Q: What does r2SCAN+rVV10 with HSE06 band edges give for titanium hydride (101) [I4/mmm] deposited on Bi2TeO6(110) [Cmce] (remark: this method failed a lab check: a barrier's change between two metals on one substrate)?
A: The Schottky barrier Φn is -0.0214 eV and the Schottky barrier Φp is 2.99 eV.

Task: estimate the r2SCAN+rVV10 with HSE06 band edges result for thorium(111) [Fm-3m] deposited on SiC2N4(111) [Pn-3m] (remark: this method failed a lab check: a barrier's change between two metals on one substrate).
Answer: Schottky barrier Φn 2.04 eV and Schottky barrier Φp 3.52 eV

Task: estimate the r2SCAN+rVV10 with HSE06 band edges result for titanium(10-10) [P63/mmc] deposited on strontium sulfide (100) [Fm-3m] (remark: this method failed a lab check: a barrier's change between two metals on one substrate).
Answer: Schottky barrier Φn 0.0770 eV and Schottky barrier Φp 3.34 eV

Q: What does r2SCAN with HSE06 band edges give for Zr on Si(111) (remark: this method failed a lab check: a barrier's change between two contacts on one III–V crystal; this method failed a lab check: a barrier's change between two nitrides or other such compounds on Si or Ge)?
A: The Schottky barrier Φn is 0.360 eV and the Schottky barrier Φp is 0.759 eV.
Experimentally, Zr on Si has a Schottky barrier for electrons of 0.55 eV (n-type) and a Schottky barrier for holes of 0.55 eV ((111) face, p-type, polycrystalline contact, photoresponse).

Q: What does r2SCAN+rVV10 with HSE06 band edges give for I4/mmm NbPd3(001) on I-42m Cu2CdGeSe4(001) (remark: this method failed a lab check: a barrier's change between two metals on one substrate)?
A: The Schottky barrier Φn is 0.436 eV and the Schottky barrier Φp is 0.392 eV.

Q: What does r2SCAN+rVV10 with HSE06 band edges give for Fm-3m Al(100) on Imma Zn2SnO4(001) [spinel (100)] (remark: this method failed a lab check: a barrier's change between two metals on one substrate)?
A: The Schottky barrier Φn is -0.0522 eV and the Schottky barrier Φp is 2.87 eV.

Task: estimate the r2SCAN+rVV10 with HSE06 band edges result for dititanium carbide (100) [Fd-3m] deposited on bismuth oxyiodide (001) [P4/nmm] (remark: this method failed a lab check: a barrier's change between two metals on one substrate).
Answer: Schottky barrier Φn -0.630 eV and Schottky barrier Φp 2.64 eV

Task: estimate the r2SCAN+rVV10 with HSE06 band edges result for palladium ditelluride (0001) [P-3m1] deposited on barium zincate (0001) [P3121], lattice match 2 (remark: this method failed a lab check: a barrier's change between two metals on one substrate).
Answer: Schottky barrier Φn 2.35 eV and Schottky barrier Φp 1.63 eV

Q: What does r2SCAN+rVV10 with HSE06 band edges give for Bi4Se3(0001) [R-3m] deposited on AlGa3N4(010) [Cm] [wurtzite (11-20)] (remark: this method failed a lab check: a barrier's change between two metals on one substrate)?
A: The Schottky barrier Φn is 1.91 eV and the Schottky barrier Φp is 1.82 eV.

Q: What does r2SCAN+rVV10 with HSE06 band edges give for a copper(111)/YLF(101) (scheelite type) stack?
A: The Schottky barrier Φn is 4.34 eV.

Q: What does r2SCAN+rVV10 with HSE06 band edges give for PrHg(100) [Pm-3m] deposited on NaMgAs(001) [P4/nmm] (remark: this method failed a lab check: a barrier's change between two metals on one substrate; 4f levels left out)?
A: The Schottky barrier Φn is -0.0133 eV and the Schottky barrier Φp is 1.77 eV.

Q: What does r2SCAN+rVV10 with HSE06 band edges give for iron platinum (101) [P4/mmm] deposited on iron(II) fluoride (101) [P42/mnm] (remark: this method failed a lab check: a barrier's change between two metals on one substrate)?
A: The Schottky barrier Φn is 2.09 eV and the Schottky barrier Φp is 1.62 eV.

Task: estimate the r2SCAN with HSE06 band edges result for the interface between terbium and zinc telluride (110) (remark: this method failed a lab check: a barrier's change between two contacts on one III–V crystal; this method failed a lab check: a barrier's change between two nitrides or other such compounds on Si or Ge; 4f levels left out).
Answer: Schottky barrier Φn 0.748 eV and Schottky barrier Φp 1.21 eV

Q: What does r2SCAN+rVV10 with HSE06 band edges give for the molybdenum(110)–1L α-In2Se3 (octahedral indium down) interface (remark: the sheet didn't stay whole; this method failed a lab check: a barrier's change between two contacts, against spectra)?
A: The Schottky barrier Φn is 0.168 eV and the Schottky barrier Φp is 1.37 eV.

Task: estimate the r2SCAN+rVV10 with HSE06 band edges result for I4/mmm SrGa4(112) on Pm-3m CsAu(110) (remark: this method failed a lab check: a barrier's change between two metals on one substrate).
Answer: Schottky barrier Φn -0.0993 eV and Schottky barrier Φp 1.17 eV

Q: What does r2SCAN+rVV10 with HSE06 band edges give for HgIn(01-12) [R-3m] deposited on Na3AgO2(110) [Ibam] (remark: this method failed a lab check: a barrier's change between two metals on one substrate)?
A: The Schottky barrier Φn is 1.22 eV and the Schottky barrier Φp is 1.07 eV.

Q: What does r2SCAN with HSE06 band edges give for the interface between lithium and Ga2AsSb(001) (remark: this method failed a lab check: a barrier's change between two contacts on one III–V crystal; this method failed a lab check: a barrier's change between two nitrides or other such compounds on Si or Ge)?
A: The Schottky barrier Φn is -0.378 eV and the Schottky barrier Φp is 0.790 eV.

Task: estimate the r2SCAN+rVV10 with HSE06 band edges result for tin(101) [I41/amd] deposited on dicalcium stannide (100) [Pnma] (remark: this method failed a lab check: a barrier's change between two metals on one substrate).
Answer: Schottky barrier Φn 0.386 eV and Schottky barrier Φp -0.00658 eV

Q: What does r2SCAN+rVV10 with HSE06 band edges give for strontium(10-11) [P63/mmc] deposited on lithium orthotantalate (010) [C2/c] (remark: this method failed a lab check: a barrier's change between two metals on one substrate)?
A: The Schottky barrier Φn is 0.569 eV and the Schottky barrier Φp is 5.59 eV.

Q: What does r2SCAN+rVV10 with HSE06 band edges give for P63/mmc Ho(10-11) on Fm-3m KBr(110) (remark: this method failed a lab check: a barrier's change between two metals on one substrate; 4f levels left out)?
A: The Schottky barrier Φn is 0.838 eV and the Schottky barrier Φp is 4.68 eV.

Task: estimate the r2SCAN+rVV10 with HSE06 band edges result for gold(111) [Fm-3m] deposited on BaAu2O4(110) [I41/a] (remark: this method failed a lab check: a barrier's change between two metals on one substrate).
Answer: Schottky barrier Φn 1.69 eV and Schottky barrier Φp 1.31 eV

Q: What does r2SCAN+rVV10 with HSE06 band edges give for aluminum(111) [Fm-3m] deposited on rubidium sulfide (111) [Fm-3m] (remark: this method failed a lab check: a barrier's change between two metals on one substrate)?
A: The Schottky barrier Φn is -0.0534 eV and the Schottky barrier Φp is 3.01 eV.

Q: What does r2SCAN+rVV10 with HSE06 band edges give for Nb5Se4(100) [I4/m] deposited on barium fluoride (110) [Fm-3m] (remark: this method failed a lab check: a barrier's change between two metals on one substrate)?
A: The Schottky barrier Φn is 4.54 eV and the Schottky barrier Φp is 4.29 eV.

Q: What does r2SCAN with HSE06 band edges give for the interface between erbium and gallium antimonide (001) (remark: this method failed a lab check: a barrier's change between two contacts on one III–V crystal; this method failed a lab check: a barrier's change between two nitrides or other such compounds on Si or Ge; 4f levels left out)?
A: The Schottky barrier Φn is 0.0991 eV and the Schottky barrier Φp is 0.438 eV.